reaction HI* → H* + I* on Si-terminated NiSi2(111) precovered with 6.9 I per nm², 1.15 nm² cell
functional: optB88-vdW//rev-vdW-DF2
remark: the same calculation in rev-vdW-DF2 missed its lab check on clean surfaces' barriers
reverse activation barrier from the separately adsorbed products: 1.35 eV

*HCHO → *CH2 + *O on Ir(111) predosed with chlorine to 7.8 atoms nm⁻², 1.03 nm² cell
functional: r²SCAN+rVV10//rev-vdW-DF2
remark: the same calculation in rev-vdW-DF2 missed its lab check on clean surfaces' barriers; the layer rearranges into a higher form than its reference, and a lower one may exist; the barrier may be too high, as the path starts above the reactants' lowest state; the search may have missed a lower arrangement of the layer; a lower path, on which other bonds change too, may exist
reverse activation barrier from the separately adsorbed products: 1.62 eV

the reaction H2O2* → OOH* + H* on Mo(110) precovered with 10.7 O per nm², 1.12 nm² cell
functional: optB88-vdW//rev-vdW-DF2
remark: the same calculation in rev-vdW-DF2 missed its lab check on clean surfaces' barriers; the layer rearranges into a lower form than its reference; a bond is so stretched that an adsorbate may be little more than its pieces; a pose with a barely broken bond is lower; includes a transfer of charge that depends on the cell, and is probably overstated; an adsorbed state may be short-lived; the layer has a lower arrangement that the search missed; only an estimate, as no saddle converged
reverse activation barrier from the separately adsorbed products: 2.09 eV

H loss from CH2* to give CH* and H* on the Si-terminated (10-12) facet of TaSi2 already carrying 15.7 Si adatoms per nm², 1.53 nm² cell
functional: optB88-vdW//rev-vdW-DF2
remark: the same calculation in rev-vdW-DF2 missed its lab check on clean surfaces' barriers; the surface itself rearranges; the layer rearranges into a higher form than its reference, and a lower one may exist; an adsorbed state may be short-lived; the layer has a lower arrangement that the search missed; the barrier may be too high, as the path starts above the reactants' lowest state; the layer is metastable; only an estimate, as no saddle converged
reverse activation barrier from the separately adsorbed products: 1.70 eV

formation of SiH3SiH2SiH2* and H* from Si3H8* on the Ni/Si-terminated NiSi(111) slab with PF3 preadsorbed at a surface density of 2.6 nm⁻², 1.16 nm² cell
functional: r²SCAN+rVV10//rev-vdW-DF2
remark: the same calculation in rev-vdW-DF2 missed its lab check on clean surfaces' barriers
reverse activation barrier from the separately adsorbed products: 1.65 eV
energy of the transition state less that on the clean surface, both relative to the gas: 0.46 eV

the reaction SiH3Cl* → SiH3* + Cl* on Ru/Si-terminated CsCl-type RuSi(110) precovered with 12.3 F per nm², 0.97 nm² cell
functional: r²SCAN+rVV10//rev-vdW-DF2
remark: the same calculation in rev-vdW-DF2 missed its lab check on clean surfaces' barriers; the surface itself rearranges; the layer rearranges into a lower form than its reference; the layer has a lower arrangement that the search missed; the barrier may be far too high, as the path may not begin at the reactant's lowest pose; counts from the reactant's rearranged layer; the top may be too high, as its layer is in a higher form than the reactant's; may include a further rebuilding of the surface; only an estimate, as no saddle converged
reverse activation barrier from the separately adsorbed products: 1.61 eV

the reaction NH3* → NH2* + H* on Al/Ni-terminated NiAl(110) precovered with 6.4 NH per nm², 0.94 nm² cell
functional: optB88-vdW//rev-vdW-DF2
remark: the same calculation in rev-vdW-DF2 missed its lab check on clean surfaces' barriers
reverse activation barrier from the separately adsorbed products: 1.14 eV
energy of the transition state relative to the gas-phase reactant: 0.33 eV
energy of the transition state less that on the clean surface, both relative to the gas: 0.08 eV

reaction SiHCl3* → SiHCl2* + Cl* on Co/Si-terminated CoSi(100) precovered with 1.9 (EtCp) per nm², 1.56 nm² cell
functional: rev-vdW-DF2
remark: this method missed its lab check on clean surfaces' barriers; DFT didn't follow the whole path
reverse activation barrier from the separately adsorbed products: 1.44 eV

the reaction SiH2SiH2* → 2 SiH2* on Si-terminated Mo3Si(110) precovered with 5.9 O per nm², 1.35 nm² cell
functional: rev-vdW-DF2
remark: this method missed its lab check on clean surfaces' barriers; the layer rearranges into a higher form than its reference, and a lower one may exist; the saddle has no imaginary mode on a rigid slab
reverse activation barrier from the separately adsorbed products: 0.52 eV